DFT results

[HSE06] AlN, pair made of a S dopant on a N site and a Li dopant on an Al site (SN–LiAl), most stable configuration of each charge state (remark: not checked against measurements): change in charged-state formation energy at EF = VBM, q = -1, hydrostatic ΔV/V = -1.5% = 251 meV, change in charged-state formation energy at EF = VBM, q = -1, hydrostatic ΔV/V = +1.5% = -253 meV, formation enthalpy change of the defect in charge state -1 with -2% equibiaxial strain in the (001) plane, Fermi energy at the valence-band edge = 675 meV, formation enthalpy change of the defect in charge state -1 with +2% equibiaxial strain in the (001) plane, Fermi energy at the valence-band edge = -732 meV, change in defect formation energy at -1% strain under uniaxial stress along [100] for charge state -1, most favorable orientation, Fermi level at the VBM = 123 meV, change in defect formation energy at +1% strain under uniaxial stress along [100] for charge state -1, most favorable orientation, Fermi level at the VBM = -138 meV
[HSE06] 4H-SiC, pair made of a H interstitial defect and a Be dopant on a Si site (H_i–Be_Si), most stable configuration of each charge state (remark: not checked against measurements): change in defect formation energy at -1.5% volumetric strain under hydrostatic deformation, charge state 0 = 63 meV, change in defect formation energy at +1.5% volumetric strain under hydrostatic deformation, charge state 0 = -66 meV, strain-induced shift in formation energy under -2% in-plane biaxial strain on (001), charge state q = 0 = -69 meV, strain-induced shift in formation energy under +2% in-plane biaxial strain on (001), charge state q = 0 = -14 meV, change in defect formation energy at -1% strain under uniaxial stress along [100] for charge state 0, most favorable orientation = -47 meV, change in defect formation energy at +1% strain under uniaxial stress along [100] for charge state 0, most favorable orientation = -33 meV
[HSE06] GaN, pair made of a F dopant on a N site and a Ca dopant on a Ga site (FN–CaGa), most stable configuration of each charge state (remark: not checked against measurements): change in charged-state formation energy at EF = VBM, q = +1, hydrostatic ΔV/V = -1.5% = 257 meV, change in charged-state formation energy at EF = VBM, q = +1, hydrostatic ΔV/V = +1.5% = -256 meV, formation enthalpy change of the defect in charge state +1 with -2% equibiaxial strain in the (001) plane, Fermi energy at the valence-band edge = 644 meV, formation enthalpy change of the defect in charge state +1 with +2% equibiaxial strain in the (001) plane, Fermi energy at the valence-band edge = -548 meV, change in defect formation energy at -1% strain under uniaxial stress along [100] for charge state +1, most favorable orientation, Fermi level at the VBM = 139 meV, change in defect formation energy at +1% strain under uniaxial stress along [100] for charge state +1, most favorable orientation, Fermi level at the VBM = -84 meV
[HSE06] zircon-type HfSiO4, pair made of a H interstitial defect and an Y dopant on a Hf site (H_i–Y_Hf), most stable configuration of each charge state (remark: the supercell may bias an open shell's anisotropy; not checked against measurements): change in charged-state formation energy at EF = VBM, q = +1, hydrostatic ΔV/V = -1.5% = 228 meV, change in charged-state formation energy at EF = VBM, q = +1, hydrostatic ΔV/V = +1.5% = -226 meV, formation enthalpy change of the defect in charge state +1 with -2% equibiaxial strain in the (001) plane, Fermi energy at the valence-band edge = 396 meV, formation enthalpy change of the defect in charge state +1 with +2% equibiaxial strain in the (001) plane, Fermi energy at the valence-band edge = -381 meV, change in defect formation energy at -1% strain under uniaxial stress along [100] for charge state +1, most favorable orientation, Fermi level at the VBM = 67 meV, change in defect formation energy at +1% strain under uniaxial stress along [100] for charge state +1, most favorable orientation, Fermi level at the VBM = -114 meV
[PBEsol] bcc Ta, Y at a substitutional site (YTa) (remark: this method missed its lab check): ΔEf at a hydrostatic volume change ΔV/V0 = -1.5% = 145 meV, ΔEf at a hydrostatic volume change ΔV/V0 = +1.5% = -149 meV, formation energy relative to the unstrained crystal at -2% biaxial strain in the (110) plane = 169 meV, formation energy relative to the unstrained crystal at +2% biaxial strain in the (110) plane = -206 meV, ΔEf at -1% strain under uniaxial stress along [100] = 25 meV, ΔEf at +1% strain under uniaxial stress along [100] = -27 meV
[HSE06] θ-Al2O3, pair made of a N dopant on an O site and a Mg dopant on an Al site (NO–MgAl), most stable configuration of each charge state (remark: not checked against measurements): change in defect formation energy at -1.5% volumetric strain under hydrostatic deformation, charge state 0 = 159 meV, change in defect formation energy at +1.5% volumetric strain under hydrostatic deformation, charge state 0 = -156 meV, strain-induced shift in formation energy under +2% in-plane biaxial strain on (001), charge state q = 0 = -672 meV, strain-induced shift in formation energy for charge state q = 0, uniaxial stress along [100], ε = -1% = 159 meV, strain-induced shift in formation energy for charge state q = 0, uniaxial stress along [100], ε = +1% = -154 meV
[HSE06] cubic Y2O3 in Ia-3, Ca on Y's site next to Ca on Y's site, in its lowest form at each charge (remark: not checked against measurements): change in defect formation energy at -1.5% volumetric strain under hydrostatic deformation, charge state 0 = 105 meV, change in defect formation energy at +1.5% volumetric strain under hydrostatic deformation, charge state 0 = -117 meV, change in defect formation energy at -2% biaxial strain in the (001) plane, most favorable orientation, charge state 0 = -40 meV, change in defect formation energy at +2% biaxial strain in the (001) plane, most favorable orientation, charge state 0 = -407 meV, change in defect formation energy at -1% strain under uniaxial stress along [110] for charge state 0, most favorable orientation = -30 meV, change in defect formation energy at +1% strain under uniaxial stress along [110] for charge state 0, most favorable orientation = -90 meV
[HSE06] Si2N2O in Cmc21, No. 36, pair made of a vacancy on the O sublattice and a B dopant on a Si site (VO–BSi), most stable configuration of each charge state (remark: not checked against measurements): change in charged-state formation energy at EF = VBM, q = -1, hydrostatic ΔV/V = -1.5% = -44 meV, change in charged-state formation energy at EF = VBM, q = -1, hydrostatic ΔV/V = +1.5% = 48 meV, formation enthalpy change of the defect in charge state -1 with +2% equibiaxial strain in the (001) plane, Fermi energy at the valence-band edge = -33 meV, change in defect formation energy at -1% strain under uniaxial stress along [100], charge state -1, Fermi level at the VBM = 33 meV, change in defect formation energy at +1% strain under uniaxial stress along [100], charge state -1, Fermi level at the VBM = -58 meV
[HSE06] alpha-quartz SiO2, pair made of a Ga dopant on a Si site and an As dopant on a Si site (GaSi–AsSi), most stable configuration of each charge state (remark: the pair may not be bound; not checked against measurements): change in charged-state formation energy at EF = VBM, q = -2, hydrostatic ΔV/V = -1.5% = 75 meV, change in charged-state formation energy at EF = VBM, q = -2, hydrostatic ΔV/V = +1.5% = -73 meV, formation enthalpy change of the defect in charge state -2 with -2% equibiaxial strain in the (001) plane, Fermi energy at the valence-band edge = 121 meV, formation enthalpy change of the defect in charge state -2 with +2% equibiaxial strain in the (001) plane, Fermi energy at the valence-band edge = -126 meV, change in defect formation energy at -1% strain under uniaxial stress along [100] for charge state -2, most favorable orientation, Fermi level at the VBM = 6 meV, change in defect formation energy at +1% strain under uniaxial stress along [100] for charge state -2, most favorable orientation, Fermi level at the VBM = -60 meV
[HSE06] ZnO, pair made of a S dopant on an O site and a Na dopant on a Zn site (SO–NaZn), most stable configuration of each charge state (remark: the pair may not be bound; not checked against measurements): change in charged-state formation energy at EF = VBM, q = -1, hydrostatic ΔV/V = -1.5% = 212 meV, change in charged-state formation energy at EF = VBM, q = -1, hydrostatic ΔV/V = +1.5% = -212 meV, formation enthalpy change of the defect in charge state -1 with -2% equibiaxial strain in the (001) plane, Fermi energy at the valence-band edge = 338 meV, formation enthalpy change of the defect in charge state -1 with +2% equibiaxial strain in the (001) plane, Fermi energy at the valence-band edge = -379 meV, change in defect formation energy at -1% strain under uniaxial stress along [100] for charge state -1, most favorable orientation, Fermi level at the VBM = 30 meV, change in defect formation energy at +1% strain under uniaxial stress along [100] for charge state -1, most favorable orientation, Fermi level at the VBM = -68 meV
[HSE06] monoclinic Ga2O3, pair made of a F dopant on an O site and a Ca dopant on a Ga site (FO–CaGa), most stable configuration of each charge state (remark: not checked against measurements): change in defect formation energy at -1.5% volumetric strain under hydrostatic deformation, charge state 0 = 220 meV, change in defect formation energy at +1.5% volumetric strain under hydrostatic deformation, charge state 0 = -220 meV, strain-induced shift in formation energy under -2% in-plane biaxial strain on (001), charge state q = 0 = 448 meV, strain-induced shift in formation energy under +2% in-plane biaxial strain on (001), charge state q = 0 = -466 meV, strain-induced shift in formation energy for charge state q = 0, uniaxial stress along [100], ε = -1% = 52 meV, strain-induced shift in formation energy for charge state q = 0, uniaxial stress along [100], ε = +1% = -52 meV
[HSE06] diamond cubic Si in Fd-3m, Sb on Si's site next to Zn on Si's site, in its lowest form at each charge: change in defect formation energy at -1.5% volumetric strain under hydrostatic deformation, charge state 0 = 128 meV, change in defect formation energy at +1.5% volumetric strain under hydrostatic deformation, charge state 0 = -127 meV, change in defect formation energy at -2% biaxial strain in the (001) plane, most favorable orientation, charge state 0 = 125 meV, change in defect formation energy at +2% biaxial strain in the (001) plane, most favorable orientation, charge state 0 = -283 meV, change in defect formation energy at -1% strain under uniaxial stress along [110] for charge state 0, most favorable orientation = -2 meV, change in defect formation energy at +1% strain under uniaxial stress along [110] for charge state 0, most favorable orientation = -83 meV
[HSE06] monoclinic ZrO2, Mo dopant on a Zr site (MoZr), most stable configuration of each charge state (remark: the supercell may bias an open shell's anisotropy; not checked against measurements): change in defect formation energy at -1.5% volumetric strain under hydrostatic deformation, charge state 0 = -66 meV, change in defect formation energy at +1.5% volumetric strain under hydrostatic deformation, charge state 0 = 72 meV, strain-induced shift in formation energy under -2% in-plane biaxial strain on (001), charge state q = 0 = -117 meV, strain-induced shift in formation energy under +2% in-plane biaxial strain on (001), charge state q = 0 = 85 meV, strain-induced shift in formation energy for charge state q = 0, uniaxial stress along [100], ε = -1% = -10 meV, strain-induced shift in formation energy for charge state q = 0, uniaxial stress along [100], ε = +1% = 12 meV
[HSE06] monoclinic HfO2, pair made of a Si dopant on a Hf site and a La dopant on a Hf site (SiHf–LaHf), most stable configuration of each charge state (remark: not checked against measurements): change in charged-state formation energy at EF = VBM, q = -1, hydrostatic ΔV/V = -1.5% = 238 meV, change in charged-state formation energy at EF = VBM, q = -1, hydrostatic ΔV/V = +1.5% = -234 meV, formation enthalpy change of the defect in charge state -1 with -2% equibiaxial strain in the (001) plane, Fermi energy at the valence-band edge = 295 meV, formation enthalpy change of the defect in charge state -1 with +2% equibiaxial strain in the (001) plane, Fermi energy at the valence-band edge = -399 meV, change in defect formation energy at -1% strain under uniaxial stress along [100], charge state -1, Fermi level at the VBM = 159 meV, change in defect formation energy at +1% strain under uniaxial stress along [100], charge state -1, Fermi level at the VBM = -169 meV
[HSE06] rhombohedral AlLaO3 in R-3c, No. 167, pair made of a N dopant on an O site and a Ca dopant on a La site (NO–CaLa), most stable configuration of each charge state (remark: rough, as the host's stress is far from linear; the supercell may bias an open shell's anisotropy; depends on the cell's size; not checked against measurements): change in charged-state formation energy at EF = VBM, q = +3, hydrostatic ΔV/V = -1.5% = 176 meV, change in charged-state formation energy at EF = VBM, q = +3, hydrostatic ΔV/V = +1.5% = -186 meV, formation enthalpy change of the defect in charge state +3 with +2% equibiaxial strain in the (001) plane, Fermi energy at the valence-band edge = 143 meV
[HSE06] Cu2O in Pn-3m, No. 224, pair made of a vacancy on the Cu sublattice and a Zn dopant on a Cu site (VCu–ZnCu), most stable configuration of each charge state (remark: not checked against measurements): change in defect formation energy at -1.5% volumetric strain under hydrostatic deformation, charge state 0 = -202 meV, change in defect formation energy at +1.5% volumetric strain under hydrostatic deformation, charge state 0 = 180 meV, change in defect formation energy at -2% biaxial strain in the (001) plane, most favorable orientation, charge state 0 = -187 meV, change in defect formation energy at +2% biaxial strain in the (001) plane, most favorable orientation, charge state 0 = 26 meV, change in defect formation energy at -1% strain under uniaxial stress along [110] for charge state 0, most favorable orientation = -61 meV, change in defect formation energy at +1% strain under uniaxial stress along [110] for charge state 0, most favorable orientation = 3 meV
[HSE06] diamond (C), pair made of Be at a substitutional site and Be at a substitutional site (BeC–BeC), most stable configuration of each charge state: change in charged-state formation energy at EF = VBM, q = -1, hydrostatic ΔV/V = -1.5% = 298 meV, change in charged-state formation energy at EF = VBM, q = -1, hydrostatic ΔV/V = +1.5% = -303 meV, change in defect formation energy at -2% biaxial strain in the (001) plane, most favorable orientation, charge state -1, Fermi level at the VBM = 417 meV, change in defect formation energy at +2% biaxial strain in the (001) plane, most favorable orientation, charge state -1, Fermi level at the VBM = -1066 meV, change in defect formation energy at -1% strain under uniaxial stress along [110] for charge state -1, most favorable orientation, Fermi level at the VBM = 1 meV, change in defect formation energy at +1% strain under uniaxial stress along [110] for charge state -1, most favorable orientation, Fermi level at the VBM = -366 meV
[HSE06] ZrHfO4 in Pc, No. 7, pair made of a Sc dopant on a Hf site and a La dopant on a Zr site (ScHf–LaZr), ordered phase of the alloy, minimum-energy defect configuration at each q (remark: not checked against measurements): change in defect formation energy at -1.5% volumetric strain under hydrostatic deformation, charge state 0 = 267 meV, change in defect formation energy at +1.5% volumetric strain under hydrostatic deformation, charge state 0 = -262 meV, strain-induced shift in formation energy under -2% in-plane biaxial strain on (001), charge state q = 0 = 375 meV, strain-induced shift in formation energy under +2% in-plane biaxial strain on (001), charge state q = 0 = -356 meV, strain-induced shift in formation energy for charge state q = 0, uniaxial stress along [100], ε = -1% = 75 meV, strain-induced shift in formation energy for charge state q = 0, uniaxial stress along [100], ε = +1% = -73 meV
[HSE06] GaAs, pair made of a N dopant on an As site and a Cu dopant on a Ga site (NAs–CuGa), most stable configuration of each charge state: change in charged-state formation energy at EF = VBM, q = -1, hydrostatic ΔV/V = -1.5% = -236 meV, change in charged-state formation energy at EF = VBM, q = -1, hydrostatic ΔV/V = +1.5% = 222 meV, change in defect formation energy at -2% biaxial strain in the (001) plane, most favorable orientation, charge state -1, Fermi level at the VBM = -527 meV, change in defect formation energy at +2% biaxial strain in the (001) plane, most favorable orientation, charge state -1, Fermi level at the VBM = 128 meV, change in defect formation energy at -1% strain under uniaxial stress along [110] for charge state -1, most favorable orientation, Fermi level at the VBM = -204 meV, change in defect formation energy at +1% strain under uniaxial stress along [110] for charge state -1, most favorable orientation, Fermi level at the VBM = 24 meV
[HSE06] CdTe, pair made of a H interstitial defect and an As dopant on a Te site (H_i–As_Te), most stable configuration of each charge state (remark: not checked against measurements): change in defect formation energy at -1.5% volumetric strain under hydrostatic deformation, charge state 0 = 7 meV, change in defect formation energy at +1.5% volumetric strain under hydrostatic deformation, charge state 0 = -8 meV, change in defect formation energy at -2% biaxial strain in the (001) plane, most favorable orientation, charge state 0 = 0 meV, change in defect formation energy at +2% biaxial strain in the (001) plane, most favorable orientation, charge state 0 = -12 meV, change in defect formation energy at -1% strain under uniaxial stress along [110] for charge state 0, most favorable orientation = -1 meV, change in defect formation energy at +1% strain under uniaxial stress along [110] for charge state 0, most favorable orientation = -7 meV
[HSE06] ZnTe, Ti dopant on a Zn site (TiZn), most stable configuration of each charge state (remark: not checked against measurements): change in defect formation energy at -1.5% volumetric strain under hydrostatic deformation, charge state 0 = 50 meV, change in defect formation energy at +1.5% volumetric strain under hydrostatic deformation, charge state 0 = -48 meV, change in defect formation energy at -2% biaxial strain in the (001) plane, most favorable orientation, charge state 0 = 55 meV, change in defect formation energy at +2% biaxial strain in the (001) plane, most favorable orientation, charge state 0 = -65 meV, change in defect formation energy at -1% strain under uniaxial stress along [110] for charge state 0, most favorable orientation = 14 meV, change in defect formation energy at +1% strain under uniaxial stress along [110] for charge state 0, most favorable orientation = -16 meV
[HSE06] GaP, Ru dopant on a Ga site (RuGa), most stable configuration of each charge state (remark: the spin is unsure; not checked against measurements): change in charged-state formation energy at EF = VBM, q = -1, hydrostatic ΔV/V = -1.5% = -30 meV, change in charged-state formation energy at EF = VBM, q = -1, hydrostatic ΔV/V = +1.5% = 28 meV, change in defect formation energy at -2% biaxial strain in the (001) plane, most favorable orientation, charge state -1, Fermi level at the VBM = -184 meV, change in defect formation energy at +2% biaxial strain in the (001) plane, most favorable orientation, charge state -1, Fermi level at the VBM = -230 meV, change in defect formation energy at -1% strain under uniaxial stress along [110] for charge state -1, most favorable orientation, Fermi level at the VBM = -107 meV, change in defect formation energy at +1% strain under uniaxial stress along [110] for charge state -1, most favorable orientation, Fermi level at the VBM = -47 meV
[HSE06] zinc-blende InP in F-43m, Mg on In's site next to N on P's site, in its lowest form at each charge: change in charged-state formation energy at EF = VBM, q = -1, hydrostatic ΔV/V = -1.5% = -199 meV, change in charged-state formation energy at EF = VBM, q = -1, hydrostatic ΔV/V = +1.5% = 188 meV, change in defect formation energy at -2% biaxial strain in the (001) plane, most favorable orientation, charge state -1, Fermi level at the VBM = -330 meV, change in defect formation energy at +2% biaxial strain in the (001) plane, most favorable orientation, charge state -1, Fermi level at the VBM = 98 meV, change in defect formation energy at -1% strain under uniaxial stress along [110] for charge state -1, most favorable orientation, Fermi level at the VBM = -114 meV, change in defect formation energy at +1% strain under uniaxial stress along [110] for charge state -1, most favorable orientation, Fermi level at the VBM = 24 meV
[HSE06] rutile SnO2 in P42/mnm, Al on Sn's site next to Nb on Sn's site, in its lowest form at each charge (remark: not checked against measurements): change in defect formation energy at -1.5% volumetric strain under hydrostatic deformation, charge state 0 = -198 meV, change in defect formation energy at +1.5% volumetric strain under hydrostatic deformation, charge state 0 = 186 meV, strain-induced shift in formation energy under -2% in-plane biaxial strain on (001), charge state q = 0 = -241 meV, strain-induced shift in formation energy under +2% in-plane biaxial strain on (001), charge state q = 0 = 177 meV, strain-induced shift in formation energy for charge state q = 0, uniaxial stress along [100], ε = -1% = -21 meV, strain-induced shift in formation energy for charge state q = 0, uniaxial stress along [100], ε = +1% = 22 meV